HSEsol predicts that WVGe2Si2 [Amm2] has a N(E) within ~0.2 eV of EF of 0.278 states/eV per atom. r²SCAN gives Ir2PdSi2 [P-3m1, no. 164] a N(E) within ~0.2 eV of EF of 0.521 states/eV per atom, a polarization-averaged intraband plasma energy of 5.169 eV, an intraband plasma energy for polarisation parallel to the basal plane of 5.252 eV, a Drude plasma energy ħω_p along the c axis of 5.001 eV, an orientationally averaged ρλ figure of merit of 12.01 10⁻¹⁶ Ω m² and a basal-plane ρλ of 10.76 10⁻¹⁶ Ω m². r²SCAN gives AlHfSe [P4/nmm, no. 129] a N(E) within ~0.2 eV of EF of 0.386 states/eV per atom, a polarization-averaged intraband plasma energy of 4.410 eV, an intraband plasma energy for polarisation parallel to the basal plane of 5.307 eV, a Drude plasma energy ħω_p along the c axis of 1.418 eV, an orientationally averaged ρλ figure of merit of 18.61 10⁻¹⁶ Ω m² and a basal-plane ρλ of 13.63 10⁻¹⁶ Ω m². r²SCAN+rVV10 gives NbS2Se2Sn [P-3m1, no. 164] a N(E) within ~0.2 eV of EF of 0.359 states/eV per atom. r²SCAN predicts that CaInLaZn [F-43m, no. 216] has a N(E) within ~0.2 eV of EF of 0.451 states/eV per atom, a mean carrier speed at the Fermi energy of 4.859 10⁵ m/s, a polarization-averaged intraband plasma energy of 3.361 eV and an orientationally averaged ρλ figure of merit of 26.73 10⁻¹⁶ Ω m². r²SCAN predicts that Y2HfGa5 [I4mm] has a N(E) within ~0.2 eV of EF of 0.419 states/eV per atom. PBEsol predicts that LaNiCuZn [R3m] has a N(E) within ~0.2 eV of EF of 0.718 states/eV per atom, a mean carrier speed at the Fermi energy of 4.006 10⁵ m/s, a Voigt–Reuss–Hill shear modulus of 32.41 GPa, a VRH-averaged elastic modulus E of 86.21 GPa, an elastic stiffness coefficient c11 of 150.3 GPa and an elastic stiffness coefficient c12 of 69.64 GPa. HSE06 gives CuIn3La [I4mm, no. 107] a N(E) within ~0.2 eV of EF of 0.272 states/eV per atom. OFR2 predicts that ordered Hf0.5Zr0.5In0.5Ga0.5 [P4mm, no. 99] has a N(E) within ~0.2 eV of EF of 0.637 states/eV per atom and a mean carrier speed at the Fermi energy of 4.347 10⁵ m/s. PBEsol predicts that GaRh3 [Pm-3m, no. 221] has a N(E) within ~0.2 eV of EF of 1.093 states/eV per atom, a mean carrier speed at the Fermi energy of 2.907 10⁵ m/s, a Voigt–Reuss–Hill shear modulus of 60.86 GPa, a VRH-averaged elastic modulus E of 168.7 GPa, an elastic stiffness coefficient c11 of 275.1 GPa and an elastic stiffness coefficient c12 of 230.8 GPa. mBEEF gives CPb5Si2 [P3m1, no. 156] (remark: doubtful) a N(E) within ~0.2 eV of EF of 0.328 states/eV per atom. vdW-DF3-opt1 predicts that BaGaMg [P4/nmm, no. 129] (same cell size and shape as BaMgSi) has a N(E) within ~0.2 eV of EF of 0.757 states/eV per atom.